CdHg2MnS4 in Cm by HSE06 (remark: not the ground state) -> theoretical band-gap energy 1.1 eV
Cu1 In1 Y1 in P6₃/mmc, No. 194, fixed ScCuIn cell by vdW-DF-C09 -> electronic DOS in a window of about ±0.2 eV centered on the Fermi energy 0.611 states/eV per atom
InAl3As4 in Amm2 by PBEsol (remark: doubtful) -> ⟨ε_∞⟩ 10.55, directionally averaged long-wavelength refractive index 3.248
Ag1 S2 Sc1 in P-42₁m, No. 113 by r2SCAN -> elastic tensor component C13 59.32 GPa, elastic tensor component C33 117.3 GPa, elastic tensor component C44 40.15 GPa, Poisson's ratio (Hill) 0.296, longitudinal sound speed in the polycrystalline material 5.154 km/s, isotropic aggregate V_S 2.772 km/s
LiAlTe2 in I-42d by r2SCAN -> highest Γ-point phonon frequency of the simulation cell 337.9 1/cm
Ge1 Li1 P1 in R3m, No. 160 by r2SCAN -> m_h* (harmonic average over directions) 0.462 mₑ
Nb1 W1 in Fd-3m, No. 227 by r2SCAN+rVV10 -> formation energy per atom -0.1 eV/atom
ZrCoAs in F-43m, -1.2% biaxial strain in the (001) plane by TASK -> theoretical band-gap energy 1.5 eV